Calculated properties

NbTi2ReS8 (P3m1), on the lattice of NbW2ReS8
functional: PBE+D3(BJ)
mean density of states in a window of roughly ±0.4 eV centred on E_F: 0.503 states/eV per atom
spin polarization near the Fermi level: 7.63 %

Y₂HfTiO₇ (No. 8)
functional: PW91
directionally averaged hole effective mass (harmonic mean): 1.563 m0

WHfV2O8 (Cmmm), on the lattice of WTiV2O8
functional: DFT-LDA
magnetic moment per atom: 0.21 μB per atom

AgCdC₁₂ (No. 191)
functional: GGA-PBEsol
mass density: 3.010 g/cm3
mean nearest-neighbor separation: 1.716 Å
a-axis lattice constant: 4.255 Å
average of the 12 shortest interatomic distances from the Ag site: 3.280 Å

MnFe3 (Pm-3m), +0.5% biaxial strain in the (001) plane
functional: GGA-PBE
remark: doubtful
mean density of states in a window of roughly ±0.2 eV centred on E_F: 1.674 states/eV per atom
Fermi-surface average of v_F: 2.656 10⁵ m/s
strain-induced change in total energy: 0.749 meV atom⁻¹
mean in-plane stress σ_∥ (positive = tensile): 1.958 GPa

cobaltosic oxide (Co₃O₄) (No. 227), (111) biaxial strain, ε_∥ = +2.4%, ε_⊥ = 0
functional: PET-OMat-S (machine-learned potential)
strain-induced change in total energy: 14.93 meV atom⁻¹
mean in-plane stress σ_∥ (positive = tensile): 9.919 GPa

Ba₂FeMoSe₆ (No. 87)
functional: PET-OMat-S (machine-learned potential)
remark: without LO-TO splitting
top zone-centre optical mode: 215 cm^-1

magnesium germanium nitride (MgGeN₂) (No. 160), -1% equibiaxial strain in (0001)
functional: GGA-PBE
strain-induced change in total energy: 2.508 meV atom⁻¹
mean in-plane stress σ_∥ (positive = tensile): -3.234 GPa

LaScTa₂O₈ (No. 8)
functional: BLYP
remark: doubtful
effective mass of electrons: 1.53 m0

ordered Sn₀.₁₂₅Si₀.₈₇₅C (No. 8), -4.5% [001] uniaxial strain, lateral dimensions fixed
functional: GFN1-xTB (tight binding)
calculated band gap: 2.19 eV

FeMoAs2 (Pmn21)
functional: GGA-PBEsol
calculated band gap: 0.00 eV

Hf₂CuAl₃ (No. 8), -2% equibiaxial strain in (001)
functional: GGA-PBE
mean density of states in a window of roughly ±0.2 eV centred on E_F: 0.376 states/eV per atom

PbZnS2 (R3m)
functional: GGA-PBE
directionally averaged hole effective mass (harmonic mean): 0.648 m0

La₃V₃Tl₂C₂ (No. 115)
functional: PET-OMat-S (machine-learned potential)
atomic volume: 21.6 Å³/atom

vanadium(IV) oxide (VO₂) (No. 139), ferromagnetic (001) planes stacked antiferromagnetically
functional: GGA-PBEsol
mass density: 1.985 g/cm3
mean nearest-neighbor separation: 1.757 Å
experimental value: VO2 (P21/c): density = 4.68 g/cm³

purple plague (AuAl2) (Fm-3m)
functional: PET-MAD-S 1.6 (machine-learned potential)
Voigt–Reuss–Hill shear modulus: 38.60 GPa
Young's modulus (Voigt–Reuss–Hill average): 102.8 GPa
elastic stiffness coefficient c11: 134.6 GPa
elastic stiffness coefficient c12: 84.98 GPa
elastic stiffness coefficient c44: 51.88 GPa
VRH Poisson's ratio: 0.331

ScVAs2 (R-3m), -0.8% biaxial strain in the (0001) plane
functional: GGA-PBE
mean density of states in a window of roughly ±0.2 eV centred on E_F: 0.926 states/eV per atom
Fermi-surface average of v_F: 2.019 10⁵ m/s
spin polarization near the Fermi level: 78.08 %
largest atomic spin magnetic moment: 1.808 μ_B

ordered Cd₀.₅Zn₀.₅S (No. 115), using the CdZnSe₂ cell parameters
functional: GGA-PBEsol
elastic stiffness coefficient c33: 59.34 GPa
elastic stiffness coefficient c44: 31.69 GPa
VRH Poisson's ratio: 0.214
longitudinal sound velocity v_l (polycrystalline): 4.106 km/s
polycrystalline shear wave velocity: 2.477 km/s
Debye temperature from elastic constants: 278.7 K

Ge₂Ga₂Te₅ (No. 164), +1% equibiaxial strain in (0001)
functional: rev-vdW-DF2
mean in-plane stress σ_∥ (positive = tensile): 0.689 GPa

zirconium trisulphide (ZrS₃) (No. 11)
functional: r2SCAN+D3(BJ)
min. optical phonon freq. at Γ (imag. as negative): 83.34 cm^-1

GaScO₃ (No. 140)
functional: MACE-MPA-0 (machine-learned potential)
min. optical phonon freq. at Γ (imag. as negative): -356.0 cm^-1

Pb3CdSn2Te6 (Amm2), -1% biaxial strain in the (100) plane
functional: MACE-MPA-0 (machine-learned potential)
atomic volume: 33.0 Å³/atom

Ca2LaIrO6 (R-3)
functional: GGA-PBE
formation energy per atom: -2.30 eV/atom

CdZnNbVO₇ (No. 1), -3% equibiaxial strain in (001)
functional: PBEsol0
calculated band gap: 5.20 eV

WRuN (I-4m2)
functional: r²SCAN
calculated band gap: 0.00 eV

GeBi₂Te₄, freestanding sheet, uniaxial Δa/a_0 = -1%, with a the shortest lattice vector
functional: HSE
calculated direct band gap: 1.512 eV

Al4P3As (Amm2)
functional: HSE
calculated band gap: 2.06 eV

magnesium metasilicate (MgSiO₃) (No. 155)
functional: MACE-MPA-0+D3(BJ) (machine-learned potential)
Voigt–Reuss–Hill shear modulus: 124.6 GPa
Young's modulus (Voigt–Reuss–Hill average): 313.2 GPa
elastic stiffness coefficient c11: 374.2 GPa
elastic stiffness coefficient c12: 155.9 GPa
elastic stiffness coefficient c13: 109.2 GPa
elastic stiffness coefficient c33: 438.5 GPa
experimental value: MgSiO3 (perovskite (GdFeO3 type), Pnma): shear modulus = 184.2 GPa (Hill average); MgSiO3 (phase not stated): Young's modulus = 90 GPa (ceramic)

Au₄Ga₄S₃Se₅ (No. 156)
functional: PBE+D3(BJ)
atomic volume: 24.5 Å³/atom

Sc3P2 (P4/m)
functional: GGA-PBE
mean density of states in a window of roughly ±0.4 eV centred on E_F: 0.842 states/eV per atom

Mn₆IrNiN₂ (No. 123)
functional: LDA (VWN)+SOC
mean density of states in a window of roughly ±0.2 eV centred on E_F: 1.166 states/eV per atom

Ti₃VO₈ (No. 12), +1.5% equibiaxial strain in (100)
functional: GGA-PBEsol
a-axis lattice constant: 8.985 Å
unit-cell edge length b: 5.914 Å
lattice parameter c: 4.646 Å
mass density: 4.339 g/cm3
mean nearest-neighbor separation: 1.932 Å
shortest center-to-vertex distance in the Ti coordination polyhedron: 1.942 Å